Simulation summary

According to PBEsol, Zr substituting for Sc in LiSc2RuO6 in P21/c (1 in 8) (remark: not the ground state) has a cell spin magnetic moment of 11 Bohr magnetons and a maximum atom-resolved spin moment of 1.533 Bohr magnetons. According to LDA, a neutral Zn-on-Ir antisite in MgIrZn2O6 in R3 (40-atom cell) has an average DOS within approximately ±0.4 eV of the Fermi level of 0.449 states/eV per atom. At the HSE06 level, the (100) surface of AgZn2BO4 in I-42m (11.8 Å film) shows an ionization potential (IP) of 7.36 eV. According to PBEsol, a (001) film of Sr₂NF (thickness ≈ 13 Å) has a calculated minimum direct band gap of 1.038 eV. According to PBEsol, a silver-on-palladium substitution (AgPd) in trigonal Sc₃Pd₂Al₃Si in P31m (1 of 12 replaced) has a ΔE_sub of 1.43 eV. According to PBEsol, Ga substituting for Cd in MgCdSi2P4 in I-4 (1 in 4) has a calculated max. energy gap near EF of 1.024 eV and a calculated HOMO-LUMO gap of 0.000 eV. According to HSE06+D3(BJ), orthorhombic VSe₅ in Cmcm (remark: doubtful: it includes the strain energy of another functional's geometry) has a formation energy from the elements of -0.43 eV per atom. At the r2SCAN level, cubic YbHg in Pm3̄m (remark: doubtful) shows an average DOS within approximately ±0.2 eV of the Fermi level of 2.023 states/eV per atom and a mean Fermi velocity ⟨vF⟩ of 2.002 10⁵ m/s. At the HSE06 level, orthorhombic WO₃ in Pbcm shows a lattice constant a of 3.906 Å, a unit-cell edge length b of 7.660 Å and a lattice parameter c of 7.422 Å. At the HSE06 level, Y substituting for Ba in Ba2LaRuO6 in P-1 (1 in 6) (remark: not the ground state; doubtful: differences from other cells or methods may come from unequal k-meshes, smearings or other settings) shows a maximum atom-resolved spin moment of 1.875 Bohr magnetons. According to r2SCAN, a neutral O interstitial in Mg3Zn4O7 in C2 (28-atom cell, from the pure elements) has a formation enthalpy of 1.62 eV. As measured, TiO2 (rutile, P42/mnm) has a formation enthalpy of -942 kJ/mol (298 K). At the r2SCAN level, hexagonal TiO₂ in P6₃/mmc shows a formation energy from the elements of -3.22 eV per atom. At the vdW-DF-C09 level, tetragonal RhPt₅Pd₄(110) surface in P4/mmm (film 5.8 angstroms in thickness) (remark: doubtful: it includes the strain energy of another functional's geometry) shows a surface energy of 2.53 J m⁻². At the r²SCAN+SOC level, tetragonal In₄GaAs₄Sb(100) surface in I4̄m2 (film 8.6 angstroms in thickness) (remark: doubtful: it includes the strain energy of another functional's geometry) shows a surface energy of 0.51 J m⁻². According to DD-RSH-CAM, CsFeMo2O8 in P-3 (remark: not the ground state) has a calculated max. energy gap near EF of 5.887 eV, a calculated HOMO-LUMO gap of 5.887 eV and a maximum atom-resolved spin moment of 4.442 Bohr magnetons. According to vdW-DF-C09, tetragonal TiMn₂Ga₅(100) surface in I4/mmm (film 3.8 angstroms in thickness) has an average DOS within approximately ±0.2 eV of the Fermi level of 1.143 states/eV per atom, a near-EF spin polarization of -28.41 % and a maximum atom-resolved spin moment of 3.242 Bohr magnetons. At the vdW-DF-cx level, Ag2Cu3 in R-3m (remark: doubtful: it includes the strain energy of another functional's geometry) shows a formation energy from the elements of 0.11 eV per atom. At the TM level, a rhenium-on-palladium substitution (RePd) (site 1 of 2) in D022 TaPd₃ (1 of 27 replaced) (remark: doubtful: it includes the strain energy of another functional's geometry) shows a ΔE_sub of 1.51 eV. At the r2SCAN level, a lithium-on-magnesium substitution (LiMg) (site 2 of 3) in tetragonal Ba₂Mg₄InGa₃ in P4̄m2 (1 of 16 replaced) shows an average DOS within approximately ±0.4 eV of the Fermi level of 0.604 states/eV per atom. At the LDA level, hexagonal TiMnSb in P6₃/mmc (remark: doubtful) shows a net magnetic moment μ of 0.74 μ_B/atom. At the r2SCAN level, a sheet of triclinic TaMo₄Se₁₀ in P1 (1L nanosheet) (remark: doubtful: it includes the strain energy of another functional's geometry) shows a formation energy from the elements of -0.76 eV per atom. At the r2SCAN level, a beryllium-on-iron substitution (BeFe) in L12 Fe₃Ge (1 of 24 replaced) shows a lattice constant a of 3.663 Å, an average of the 12 shortest interatomic distances from the doping site of 2.562 Å and a relative variation of the volume per atom of -0.279 %. At the LDA+SOC level, a (0001) film of Ir₄Co (parent-cubic {111} orientation, thickness of about 11 Å, with replacement of the outermost iridium by ruthenium) shows a vacuum work function of 5.45 eV. According to PBEsol+D3(BJ), a neutral sodium-on-silicon antisite defect (NaSi) in trigonal NaLiSiH₆ in P312 (72-atom supercell, referenced to the pure elements) (remark: doubtful: it includes the strain energy of another functional's geometry) has a formation enthalpy of 5.68 eV.